DFT results

Within r²SCAN+D3(BJ), BiInO2S [P4mm] (remark: doubtful) is found to have a direction-averaged hole mass mh (harmonic mean) of 1.099 m_e.

CaMg3Rh4N4 [I4/mmm] was studied in DFT-r2SCAN, where its crystal density equals 6.086 g cm⁻³, its average nearest-neighbor distance ⟨dNN⟩ equals 2.031 Å, its unit-cell edge length a equals 6.453 Å, its unit-cell edge length c equals 7.610 Å, its average bond length from Ca to its 4 closest atoms equals 2.382 Å and its average bond length from Mg to its 4 closest atoms equals 2.249 Å.

La2AgIn3 [P3m1] (at 1.5 GPa) was studied in WC, where its DOS within ~0.2 eV of EF equals 0.234 states/eV per atom.

Within DFT-r2SCAN, Ga7PSb6 [I-4m2] is found to have a volume per atom of 27 Å³/atom.

Within DFT-r2SCAN, AgLa3Mg2 [P4/mmm, No. 123] is found to have a DOS within ~0.2 eV of EF of 0.962 states/eV per atom, a ħω_p (directional average) of 3.260 eV, a bare in-plane plasma frequency ωp,ab of 3.428 eV, a Drude ħω_p (c-axis component) of 2.895 eV, a ρ × λ (directional average) of 19.44 10⁻¹⁶ Ω m² and an in-plane ρλ product of 17.08 10⁻¹⁶ Ω m².

Cd4S3Te [Pm, No. 6] was studied in DFT-PBEsol, where its enthalpy of formation equals -0.5 eV atom⁻¹.

FePt4 [I4/m] was studied in BLYP, where its DOS within ~0.2 eV of EF equals 1.291 states/eV per atom, its spin polarization near the Fermi level equals -18.30 % and its largest on-site spin moment equals 3.158 Bohr magnetons.

InPSr [P3m1, No. 156] was studied in PBEsol on HSE06 bands + spin-orbit coupling, where its electron mobility (directional average, 300 K) equals 157.7 cm2/V·s, its basal-plane component of the electron mobility tensor at 300 K equals 163.8 cm2/V·s, its electron mobility parallel to c at 300 K equals 145.3 cm2/V·s, its Tr(μh)/3 at T = 300 K equals 252.2 cm2/V·s, its hole mobility in the ab plane at 300 K equals 119.9 cm2/V·s and its c-axis μp at 300 K equals 517.0 cm2/V·s.